ordered MoTe₀.₇₅S₁.₂₅ (#8), -0.5% biaxial strain in the (100) plane | PBE+D3(BJ) | direction-averaged hole mass mh (harmonic mean) 1.924 m_0 | elastic strain energy 0.778 meV per atom | ⟨σ∥⟩ (tension positive) -1.109 GPa
Al₃B₅N₈ (#25), at 6 GPa | rev-vdW-DF2 | mean atomic volume 9.2 Å^3/atom
ordered Zn₀.₅Hg₀.₅Cl₂ (#115) | HSE06@PBE | computed direct band gap 3.571 eV
BiPSiZn (#160) | PBEsol+D3(BJ) (remark: doubtful: it includes the strain energy of another functional's geometry) | enthalpy of formation 0.32 eV per atom
Be₃O₄Zn (#121), +1% biaxial strain in the (001) plane | PBE | mean atomic volume 8.2 Å^3/atom
Sn2InTaO6 (P4/mmm) | PBE | lowest zone-centre optic mode frequency (negative when imaginary) -213.6 1/cm
ordered ZnS₀.₅Te₀.₅ (#160), +0.8% biaxial strain in the (0001) plane | PBEsol | CBM effective mass 0.11 m_0
spinel Cr₂O₄Zn, -2.4% biaxial strain in the (001) plane | r2SCAN (remark: not the ground state) | magnetic moment 0.86 μB per atom